We ran PBEsol+DMFT on a Ba atom occupying a K lattice site (Ba_K) in perovskite KVF3 (1-in-8 replacement) (remark: not the ground state; doubtful: the result may have an error that comes from the set-up or the analysis) and found that its largest long-lived d-shell local moment in the paramagnetic state is 2.978 Bohr magnetons and its largest instantaneous d-shell moment m_inst is 3.000 Bohr magnetons. We ran PBEsol+DMFT on Cd3MnS2Se2 in C2/m and found that its largest long-lived d-shell local moment in the paramagnetic state is 4.476 Bohr magnetons and its largest instantaneous d-shell moment m_inst is 4.521 Bohr magnetons. When the (111) surface of Ni6Zn2C in Fm-3m (4.2 Å film) is calculated with PBEsol+DMFT, the largest long-lived d-shell local moment in the paramagnetic state is 0.105 Bohr magnetons and the largest instantaneous d-shell moment m_inst is 1.000 Bohr magnetons. When CaLa2Ni4Ga2 in C2/m is calculated with PBEsol+DMFT, the largest long-lived d-shell local moment in the paramagnetic state is 0.056 Bohr magnetons, the largest instantaneous d-shell moment m_inst is 1.004 Bohr magnetons and the quasiparticle mass enhancement is 1.187.